| Compound | Space group | Case | Functional | Debye temperature Θ_D from the average sound velocity [K] | measured |
|---|---|---|---|---|---|
| trigonal CdHgCa2S4 | P3m1, No. 156 | - | DFT-r2SCAN | 164.4 | - |
| rhombohedral Mg2TiSiO6 | R3, No. 146 | - | DFT-PBE | 780.1 | - |
| Cu3Au-type Ni3Pt | - | - | DFT (LDA) | 416.1 | - |
| In2GaN2As | Imm2 | - | PET-OMAD-S+D3(BJ) (machine-learned potential) | 332.7 | - |
| monoclinic HZO | P21/m, No. 11 | - | DFT-PBEsol | 440.8 | - |
| rhombohedral Zn2InAl3O8 | R-3m, No. 166 | - | DFT-PBEsol | 635.3 | - |
| ScGa2AlSe6 | R3 | - | DFT-PBEsol | 237.2 | - |
| In2GaAl3N6 | Cm | - | PET-OMat-S (machine-learned potential) | 598.1 | - |
| Al4PAs2Sb | Cm | - | PET-MAD-S 1.6+D3(BJ) (machine-learned potential) | 371.9 | - |
| α-titanium | - | - | optB88-vdW | 393.5 | Debye temperature = 420 K (hcp, determined near 4 K) |
| Ga2AlAs3 | Cm | - | MACE-MPA-0 (machine-learned potential) | 309.2 | - |
| tetragonal Ti2Pt2GeSi | P-4m2, No. 115 | - | DFT-r2SCAN | 357.4 | - |
| LaTaO4 | P21 | - | DFT-PBEsol | 391.4 | - |
| Ruddlesden–Popper Ba3Sn2O7 | - | - | rigid-ion Morse (force field) | 390.3 | - |
| h-scandium mononitride | P63/mmc, No. 194 | wurtzite-type initial configuration | MACE-MPA-0 (machine-learned potential) | 646.6 | ScN (Fm-3m): Debye temperature = 721 K |
| orthorhombic Li2TaNbO6 | Pmm2, No. 25 | - | DFT-PBE | 502.6 | - |